Within DFT-PBEsol, CrFe2Pd2 (I4/mmm) (remark: doubtful) is found to have a bulk modulus of 190 GPa.
Within DFT-PBEsol, SnC7 (P-43m) is found to have a bulk modulus of 283 GPa.
PtAu₂ (C2/m) (uniaxially strained by +2.4% along [100]) was studied in CHGNet 0.3.0 (machine-learned potential), where its volume equals 17.3 Å³ per atom.
ZnMoN₂ (P6₃/mmc) was studied in DFT-PBEsol, where its volume equals 9.6 Å³ per atom.